Computed values

* Pd2Au5AgHg in P1: LDA density of states within about 0.4 eV of the Fermi energy 0.340 states/eV per atom